{"compound": "Hf2GaInSe6", "space_group": "P3m1, no. 156", "method": "r2SCAN+rVV10", "volume per atom [Å³ per atom]": 25.8}
{"compound": "Co3Mn2Si", "space_group": "Cmmm, no. 65", "method": "DFT-r2SCAN", "bulk modulus [GPa]": 210}
{"compound": "Au2Ru2V3 (001)", "space_group": "I4/mmm, no. 139", "method": "DFT-r2SCAN", "specific surface energy [J/m²]": 0.91}
{"compound": "SnCa8Ba7O16", "space_group": "Pmn2_1, no. 31", "method": "r2SCAN0", "volume per atom [Å³ per atom]": 17.3}
{"compound": "Si3C3H4", "space_group": "C222_1, no. 20", "method": "DFT-r2SCAN", "theoretical E_g [eV]": 3.31}
{"compound": "Cu10Ge3", "space_group": "C2/m, no. 12", "method": "DFT-r2SCAN", "ΔH_f [eV per atom]": 0.03}
{"compound": "AlNiPt2", "space_group": "P4/mmm, no. 123", "method": "DFT-r2SCAN", "net magnetic moment μ [Bohr magnetons per atom]": 0.21}
{"compound": "Cu2Al2Te3Se", "space_group": "Pmn21", "method": "r2SCAN+rVV10", "bulk modulus [GPa]": 62}
{"compound": "Ca5P3O12F", "space_group": "P6_3/m, no. 176", "method": "DFT-r2SCAN", "D_calc [g cm⁻³]": 3.21, "decomposition energy (negative if stable) [meV per atom]": -40, "cohesive energy per atom [eV per atom]": 5.90, "experiment": "density 3.2 g/cm³ (fluorapatite, specific gravity)"}
{"compound": "SbAsTe3", "space_group": "R3m, no. 160", "method": "DFT-HSE06", "theoretical lowest direct bandgap [eV]": 0.37}
{"compound": "Cu16SiB16S31", "space_group": "P2, no. 3", "method": "DFT-r2SCAN", "volume per atom [Å³ per atom]": 14.1}
{"compound": "Be3GeTe5", "space_group": "P1, no. 1", "system": "neutral V_Ge, Ge-rich", "method": "r2SCAN+rVV10", "energy of formation [eV]": 2.14}
{"compound": "SnCa4S5", "space_group": "C2/m, no. 12", "system": "H_i", "method": "the study of a defect (r2SCAN, against HSE06's band edges)", "ΔE_f of the defect at midgap under optimal growth conditions for its formation [eV]": 1.88}
{"compound": "MgKTeCl", "space_group": "P2_1/c, no. 14", "method": "r2SCAN+rVV10", "stabilisation energy of the self-trapped hole relative to the delocalised hole [eV]": 0.50, "STH level depth [eV]": 1.33}
{"compound": "RbTlMgSnO4", "space_group": "R3c", "method": "r2SCAN+U, scaled to measurement", "Mn²⁺ luminescence energy from r2SCAN+U [eV]": 2.25}
{"compound": "MoYS3", "space_group": "R-3, no. 148", "method": "DFT-r2SCAN", "volume per atom [Å³ per atom]": 25.5}